Simulation summary

compound, symmetry, case, method, lowest Γ-point phonon frequency excluding acoustic modes (imaginary reported as negative) [cm⁻¹]
orthorhombic SrLi2Ag, "Cmcm, #63", -, PET-OMat-S (machine-learned potential), 42.41
rhombohedral LaClAt2, "R3m, #160", -, rev-vdW-DF2, 48.56
monoclinic TaPt7, "C2/m, #12", -, SevenNet-l3i5 (machine-learned potential), 63.04
C12H12N2Te2, P-1, at 6 GPa, r²SCAN+D3(BJ), 61.60
Lu4SbSe3, I4/mmm, -, MACE-MPA-0 (machine-learned potential), 11.40
triclinic C5H3ClN2O2, "P1, #1", under 2 GPa pressure, r²SCAN+D3(BJ), 71.70
C8H12O4, P-1, at 4 GPa, PET-OMat-S+D3(BJ) (machine-learned potential), 113.3
tetragonal TiFe2Al, "P4/mmm, #123", -1.5% (100) biaxial strain, EAM (force field), 171.4
Mg2NiAg, Fm-3m, -, HSE06, 98.40
tetragonal SrSc2TiO6, "P4/mmm, #123", -, MACE-MPA-0 (machine-learned potential), -327.9
orthorhombic CClN, "Pmmn, #59", under 1.5 GPa pressure, HSE06+D3, 74.67
hexagonal CuCo7, "P-6m2, #187", -, SevenNet-l3i5 (machine-learned potential), 76.55